First-principles data

Q: What does the DFT code (rVV10) give for Cu on framework B in siliceous OFF zeolite with 3 Ge?
A: The E_bind(N2) is 76.2 kJ/mol, the E_bind(CO2) is 46.7 kJ/mol, the mass density is 1.87 g cm⁻³ and the pore limiting diameter is 5.8 Å.

Task: estimate the HSE (33% exact exchange) defect energies in mass action result for ZnTe with 10^16.9 silver dopant atoms per cubic centimetre, synthesized at 620 °C with the anion share set to 1.
Answer: log10 of the free hole concentration p in cm⁻³ 16.93 and chemical potential excess over saturation -0.705 eV

Task: estimate the r2SCAN+rVV10 result for a (100) slab of orthorhombic Lu3SbSe6 (space group Fdd2).
Answer: specific surface energy 0.52 J m⁻²

Q: What does hybrid DFT (HSE06) give for monoclinic aluminum tantalate (space group C2/m)?
A: The calculated band gap E_g is 5.78 eV.